Computed values

With r2SCAN+U+rVV10, we obtain for Cs2MnSnBr6 [Fm-3m] an electron density of states mass of 0.88 m_e, an effective density of conduction states at 300 K of 2.1e+19 per cm³, a distance to the next conduction band of its spin of 0.55 eV, a hole mass of 1.2 m_e, a hole density of states mass of 2.3 m_e and an effective density of valence states at 300 K of 8.8e+19 per cm³.
With r2SCAN, we obtain for Cs2KAuF6 [Fm-3m] an electron density of states mass of 24 m_e, an effective density of conduction states at 300 K of 2.9e+21 per cm³, a distance to the next conduction band of its spin of 0.00 eV, a hole density of states mass of 35 m_e, an effective density of valence states at 300 K of 5.2e+21 per cm³ and a distance to the next valence band of its spin of 0.00 eV.
Calculations on spinel Y2CdS4 [Fd-3m] with r2SCAN+rVV10 yield an electron density of states mass of 0.27 m_e, an effective density of conduction states at 300 K of 3.5e+18 per cm³, a distance to the next conduction band of 1.08 eV, a hole mass of 1.1 m_e, a hole density of states mass of 2.7 m_e and an effective density of valence states at 300 K of 1.1e+20 per cm³.
Calculations on Na2MgMnO4 [P2/m] with r2SCAN+U yield an electron density of states mass of 3.6 m_e, an effective density of conduction states at 300 K of 1.7e+20 per cm³, a distance to the next conduction band of its spin of 0.87 eV, a hole mass of 3.1 m_e, a hole density of states mass of 8.7 m_e and an effective density of valence states at 300 K of 6.5e+20 per cm³.
With r2SCAN+U, we obtain for Fe(TeO3)F [P21/c] an electron density of states mass of 16 m_e, an effective density of conduction states at 300 K of 1.6e+21 per cm³, a distance to the next conduction band of its spin of 0.00 eV, a hole mass of 4.7 m_e, a hole density of states mass of 6.9 m_e and an effective density of valence states at 300 K of 4.5e+20 per cm³.
With r2SCAN+rVV10, we obtain for NaTlSr2Cl6 [R3] an electron density of states mass of 1.1 m_e, an effective density of conduction states at 300 K of 2.8e+19 per cm³, a distance to the next conduction band of 1.15 eV, a hole mass of 5.5 m_e, a hole density of states mass of 6.4 m_e and an effective density of valence states at 300 K of 4e+20 per cm³.
Calculations on SbP3O9 [Cc] with r2SCAN yield an electron density of states mass of 1.8 m_e, an effective density of conduction states at 300 K of 6e+19 per cm³, a distance to the next conduction band of 0.49 eV, a hole mass of 10 m_e, a hole density of states mass of 11 m_e and an effective density of valence states at 300 K of 9.2e+20 per cm³.
Calculations on Ba2ZnTeS5 [Cmc21] with r2SCAN+rVV10 yield an electron density of states mass of 1.3 m_e, an effective density of conduction states at 300 K of 3.6e+19 per cm³, a distance to the next conduction band of 0.20 eV, a hole mass of 0.95 m_e, a hole density of states mass of 1.8 m_e and an effective density of valence states at 300 K of 6.1e+19 per cm³.